At the PBE0-D3(BJ)/SMD//B3LYP-D4 with no outer waters and a literature proton hydration energy level, the aqueous half-reaction [CeF6]²⁻ + e⁻ ⇌ [CeF6]³⁻ (remark: the same calculation in ωB97M-V/SMD missed its lab check; the method's mean absolute error on like measurements is 0.38 V) shows a standard reduction potential vs SHE of -0.49 V. According to PBE0-D3(BJ)/SMD//B3LYP-D4 with 12 explicit outer waters, the aqueous half-reaction [MoO2Cl(OH)2]²⁻ + H2O + H⁺ + e⁻ ⇌ [MoCl(OH)5]²⁻ (remark: the method's mean absolute error on like measurements is 0.19 V) has a standard reduction potential vs SHE of -0.12 V. According to PBE0-D3(BJ)/SMD//B3LYP-D4 with 12 explicit outer waters, the aqueous half-reaction [Ru(NH3)3(H2O)3]³⁺ + e⁻ ⇌ [Ru(NH3)3(H2O)3]²⁺ (remark: the method's mean absolute error on like measurements is 0.19 V) has a standard reduction potential vs SHE of 0.25 V. According to ωB97M-V/SMD//B3LYP-D4 with 12 explicit outer waters, the aqueous half-reaction [RuOF5]⁻ + 2 H⁺ + 2 e⁻ ⇌ [RuF5(H2O)]⁻ (remark: the method's mean absolute error on like measurements is 0.19 V; a closed shell was kept, though an open one is lower) has a standard reduction potential vs SHE of 2.17 V. At the ωB97M-V/C-PCM//B3LYP-D4 with no outer waters and a literature proton hydration energy level, the aqueous half-reaction [Ru(C3H4N2)(H2O)5]³⁺ + e⁻ ⇌ [Ru(C3H4N2)(H2O)5]²⁺ (ligand, in any protonation state: pyrazole) (remark: the same calculation in ωB97M-V/SMD missed its lab check) shows a standard reduction potential vs SHE of 1.62 V. At the LC-ωPBE-D3(BJ)/SMD//B3LYP-D4 with no outer waters and a literature proton hydration energy level, the aqueous half-reaction [Ce(OH)(H2O)7]³⁺ + e⁻ ⇌ [Ce(OH)(H2O)7]²⁺ (remark: the same calculation in ωB97M-V/SMD missed its lab check; the method's mean absolute error on like measurements is 0.44 V) shows a standard reduction potential vs SHE of 2.05 V. According to r2SCAN-D4/SMD//B3LYP-D4 with 12 explicit outer waters, the aqueous half-reaction [Fe(C2H3N3)(H2O)5]³⁺ + e⁻ ⇌ [Fe(C2H3N3)(H2O)5]²⁺ (ligand, in any protonation state: 1,2,4-triazole) (remark: the method's mean absolute error on like measurements is 0.30 V) has a standard reduction potential vs SHE of 0.59 V. According to PBE0-D3(BJ)/SMD//B3LYP-D4 with no outer waters and a literature proton hydration energy, the aqueous half-reaction [RuF3(OH)(H2O)2] + e⁻ ⇌ [RuF3(OH)(H2O)2]⁻ (remark: the same calculation in ωB97M-V/SMD missed its lab check; the method's mean absolute error on like measurements is 0.38 V) has a standard reduction potential vs SHE of 0.16 V. According to ωB97M-V/SMD//B3LYP-D4 with no outer waters and a literature proton hydration energy, the aqueous half-reaction [Ir(NH3)3(H2O)3]⁴⁺ + e⁻ ⇌ [Ir(NH3)3(H2O)3]³⁺ (remark: this method missed its lab check; the method's mean absolute error on like measurements is 0.49 V) has a standard reduction potential vs SHE of 3.26 V. According to r2SCAN-D4/SMD//B3LYP-D4 with no outer waters and a literature proton hydration energy, the aqueous half-reaction [Co(C3H4N2)(H2O)5]³⁺ + e⁻ ⇌ [Co(C3H4N2)(H2O)5]²⁺ (ligand, in any protonation state: pyrazole) (remark: the same calculation in ωB97M-V/SMD missed its lab check; the method's mean absolute error on like measurements is 0.26 V) has a standard reduction potential vs SHE of 1.81 V. At the PBE0-D3(BJ)/SMD//B3LYP-D4 with 12 explicit outer waters level, the aqueous half-reaction [RuO4] + H2O + H⁺ + e⁻ ⇌ [RuO3(OH)(H2O)] (remark: the method's mean absolute error on like measurements is 0.19 V; spin-contaminated) shows a standard reduction potential vs SHE of 1.32 V. According to PBE0-D3(BJ)/SMD//B3LYP-D4 with no outer waters and a literature proton hydration energy, the aqueous half-reaction [RuF6]²⁻ + e⁻ ⇌ [RuF6]³⁻ (remark: the same calculation in ωB97M-V/SMD missed its lab check; the method's mean absolute error on like measurements is 0.38 V) has a standard reduction potential vs SHE of -0.65 V. According to r2SCAN-D4/SMD//B3LYP-D4 with no outer waters and a literature proton hydration energy, the aqueous half-reaction [Cu(OH)(H2O)5]²⁺ + e⁻ ⇌ [Cu(OH)(H2O)5]⁺ (remark: the same calculation in ωB97M-V/SMD missed its lab check; the method's mean absolute error on like measurements is 0.26 V; a ligand is largely a radical, so the oxidation state is only formal) has a standard reduction potential vs SHE of 2.50 V. At the ωB97M-V/C-PCM//B3LYP-D4 with no outer waters and a literature proton hydration energy level, the aqueous half-reaction [MoOCl2(H2O)3] + e⁻ ⇌ [MoCl2(OH)2(H2O)2]⁻ (remark: the same calculation in ωB97M-V/SMD missed its lab check) shows a standard reduction potential vs SHE of -0.39 V. At the ωB97M-V/SMD//B3LYP-D4 with 12 explicit outer waters plus a DLPNO-CCSD(T) correction found without them level, the aqueous half-reaction [Pt(OH)2(H2O)4]²⁺ + 2 e⁻ ⇌ [Pt(OH)2(H2O)2] + 2 H2O (remark: the method's mean absolute error on like measurements is 0.09 V) shows a standard reduction potential vs SHE of 0.83 V. According to ωB97M-V/SMD//B3LYP-D4 with no outer waters and a literature proton hydration energy, the aqueous half-reaction [Cu(C2H4N4)(H2O)5]²⁺ + e⁻ ⇌ [Cu(C2H4N4)(H2O)2]⁺ + 3 H2O (ligand, in any protonation state: 3-amino-1,2,4-triazole) (remark: this method missed its lab check; the method's mean absolute error on like measurements is 0.49 V) has a standard reduction potential vs SHE of 0.82 V.